First-principles data

When Mo(PF3)5 adsorbed on Si-terminated tetragonal MoSi2(112) precovered with 15.7 Si per nm² (1.65 nm² cell) is calculated with r2SCAN+rVV10//rev-vdW-DF2 (remark: the same calculation in rev-vdW-DF2 missed its lab check on clean surfaces; the surface itself rearranges; the layer rearranges into a lower form than its reference; the search may have missed a lower arrangement of the layer; the layer is metastable), the E_f (vs. Mo(s), HF(g), PH3(g), H2(g)) is -12.34 eV and the adsorption energy penalty vs. the clean surface (positive = weaker binding) is -0.81 eV.
When Al-terminated RuAl(100) with an adsorbed P atom is calculated with RPBE//rev-vdW-DF2 (remark: the same calculation in rev-vdW-DF2 missed its lab check), the ΔE_form (ref. PH3(g) and H2(g)) is -1.11 eV.
We ran optB88-vdW//rev-vdW-DF2 on Si(CH3)2(OC(CH3)(CHC(CH3)(O))) adsorbed on Mo(110) (remark: the same calculation in rev-vdW-DF2 missed its lab check) and found that its reaction energy of formation from gaseous CH4, H2O, SiH4 and H2 is 1.75 eV.
We ran optB88-vdW//rev-vdW-DF2 on HfHNCl on the mixed hafnium/nitrogen-terminated HfN (100) surface (remark: the same calculation in rev-vdW-DF2 missed its lab check) and found that its E_f (vs. Hf(s), HCl(g), NH3(g), H2(g)) is -3.90 eV.
We ran RPBE//rev-vdW-DF2 on Ta(C2H5)Cl4 on the Al-terminated (110) surface of Al3Ta (remark: the same calculation in rev-vdW-DF2 missed its lab check) and found that its E_f (vs. Ta(s), CH4(g), HCl(g), H2(g)) is -1.85 eV.
We ran HSE on an oxygen vacancy (V_O) in the vicinity of the β-Ga2O3(-201)/amorphous Al2O3 interface (0.7 Å into the amorphous Al2O3 from interface 2, at a site bonded to 2 Al + 2 Ga, Fermi level at the VBM of β-Ga2O3, against O2 molecules) (remark: one site in one model; not checked against measurements) and found that its formation energy, charge state +1 is 1.77 eV and its formation energy, charge state 0 is 5.45 eV.
We ran DD-PBE0 on self-trapped holes (peroxide, charge state +2) in amorphous In-Ga-O (In:Ga = 1:1) (within a few Å of an O site at EV, initially d(O–Ga) = 1.91 Å and d(O–In) = 2.04, 2.13 Å, EF = EC, vs. pristine film) (remark: a learned potential made the glass; not checked against measurements, and a related check on crystals missed; one site in one model) and found that its formation energy of the defect in the +2 charge state is 4.71 eV.
When adsorbed CHCC on Cu(111) is calculated with RPBE//rev-vdW-DF2 (remark: the same calculation in rev-vdW-DF2 missed its lab check), the ΔE_form (ref. CH4(g) and H2(g)) is 6.96 eV.
We ran rev-vdW-DF2 on Al(N(CH3)2)(dmap) adsorbed on Al-terminated θ-CuAl2(001) (dmap: 1-dimethylamino-2-propoxide) (remark: this method missed its lab check) and found that its formation energy with Al(s), CH4(g), H2O(g), NH3(g) and H2(g) as reference species is 2.94 eV.
When interstitial Cl in amorphous InGaZnO4 (at a site where it rests at charge -1 as a chloride ion, with Cl bonded to Zn at 2.39 Å, In at 2.70 Å, Zn at 2.71 Å, In at 2.83 Å, Fermi level at the conduction band minimum, against ½Cl2) is calculated with HSE (remark: a learned potential made the glass; not checked against measurements; one site in one model; includes a lasting rearrangement of the glass), the formation energy of the defect in the -1 charge state is -0.80 eV.
When SiH3SiH adsorbed on Si-terminated CoSi2(111) is calculated with r2SCAN+rVV10//rev-vdW-DF2 (remark: the same calculation in rev-vdW-DF2 missed its lab check), the ΔE_form (ref. SiH4(g) and H2(g)) is -1.07 eV.
We ran optB88-vdW//rev-vdW-DF2 on Mo(HCl)NCl2* on the Mo/N-terminated β-Mo2N(001) surface (remark: the same calculation in rev-vdW-DF2 missed its lab check; a bond is so stretched that an adsorbate may be little more than its pieces) and found that its E_f (vs. Mo(s), HCl(g), NH3(g), H2(g)) is -3.69 eV.